[HISS] beta-silicon nitride, As_N, 3-coordinate N site, mean N–Si bond length 1.74 Å, spin-only moments 0 μB (charge -2) and 1 μB (charge -3) (remark: it has rearranged away from the named sites; one charge is never the lowest (negative U); this method missed its lab check): triple acceptor level (2-/3-) above Ev = 6.08 eV, triple acceptor level (2-/3-) below Ec = 0.54 eV
[PBEsol ΔSCF on r2SCAN+rVV10 geometries] hydroxylated (1̄11) face of monoclinic-phase ZrO₂ bearing 4.5 bridging OH groups per square nanometer, C atom (bonded to 2 O and C) of intact adsorbed acetic acid, surface coverage 0.75 nm⁻² (remark: not checked against measurements; at best metastable, as a reacted form is lower; a bond of the surface opens; less sure, as electrons probably drifted into a level that the hole pulls down): C 1s binding energy shift relative to C bonded to 2 O and C in gas-phase AcOH = -1.58 eV
[ωB97X-D3(BJ)] gaseous TaHF4⁺, doublet, rearranged, cation of: tetrafluorohydridotantalum: net atomic charge of tantalum in the Hirshfeld scheme = 1.13 e, net atomic charge of hydrogen in the Hirshfeld scheme = 0.32 e, minimum Hirshfeld charge on a single F atom = -0.16 e, maximum F partial atomic charge (Hirshfeld) = -0.03 e, unpaired spin population on tantalum from Hirshfeld analysis = 0.93, unpaired spin population on hydrogen from Hirshfeld analysis = 0.00
[rev-vdW-DF2] OH(ads) on IrSi(011) (b < a < c setting) with outermost Si layer: shortest adsorbate-to-substrate O–Si bond distance = 1.66 Å, d(O–H) in the adsorbate = 0.97 Å
[RPBE//rev-vdW-DF2] F-transfer step from adsorbed SiHF to the Mo(321) surface, SiHF* → SiH* + F*: forward barrier Ea,fwd, referenced to the adsorbed reactant = 0.51 eV
[HSE06 ΔSCF on r2SCAN geometries] zinc oxide (ZnO), Sn_Zn-V_Zn associate, charge 0, atom: Sn with 5 O at 1.93 to 2.26 Å, part of the defect (remark: such values missed their lab check, which had only other elements): Sn 3d XPS chemical shift vs. Sn on the Zn site (q = +2) = -1.30 eV
[r2SCAN on HSE06 geometries] 4H-SiC (space group P63mc), vacancy of C next to interstitial H, 4H polytype, charge 0, spin 1/2, on the quasi-cubic site of C, about Cs symmetry, nucleus: Si with 1 H at 1.56 Å and 3 C at 1.86 to 1.88 Å, 3.26 Å from the atom with the most spin: local spin population from Voronoi analysis = 0.120 electrons
[r2SCAN (VASP)] aluminum (Al) (space group Fm3̄m), Zn substituting for Al at the (111) coherent twin boundary (remark: this method missed its lab check; no larger than its uncertainty): Δγ per 1% of sites (dilute random solution estimate) = 0.2 mJ/m²
[PBEsol ΔSCF on r2SCAN+rVV10 geometries] pristine Cu(111), N atom (bonded to 2 O) of intact adsorbed NO2, surface coverage 1.14 nm⁻² (remark: not checked against measurements): N 1s BE shift from N with 3 bonded H neighbors in NH₃ vapor (WF of the adsorbate-free surface added) = 0.02 eV
[B2GP-PLYP-D3(BJ)//ωB97X-D3(BJ)] gaseous RuF(NH2), name: amidofluororuthenium (remark: not checked against measurements): VIE = 8.99 eV, vertical first electron affinity = 1.52 eV, adiabatic electron affinity = 1.61 eV, first VDE of the corresponding monoanion = 1.74 eV
[rev-vdW-DF2] cyclo[C(CH₃)(SiH₃)CHCHCHCH] on Si-terminated PtSi(011) (axes b < a < c): shortest adsorbate-to-substrate C–Si bond distance = 1.94 Å, longest carbon-carbon bond length in the adsorbate = 1.57 Å, d(C–Si) in the adsorbate = 1.92 Å, d(Si–H) in the adsorbate = 1.49 Å
[transition-state theory on optB88-vdW//r2SCAN+rVV10] non-crystalline SiO₂ with 4.1 surface OH groups per square nanometer, bis(cyclopentadienyl)ruthenium adsorbed on a full inhibitor layer of trimethoxy(propyl)silane (bound by Si(nPr)(OMe)3 + H* → SiC5H13O2* + CH4O; 2.8 per nm²), cell footprint 1.45 nm² (remark: not checked against measurements; one patch of a glass that a learned potential made; the slab has a lower form; with estimated vibrations): kB T² d ln k_des/dT for molecular desorption at 250 °C = 0.58 eV, log10 of the rate coefficient for molecular desorption in s⁻¹ at 150 °C = 9.3, log10 of the rate coefficient for molecular desorption in s⁻¹ at 250 °C = 10.7, log10 of the rate coefficient for molecular desorption in s⁻¹ at 350 °C = 11.6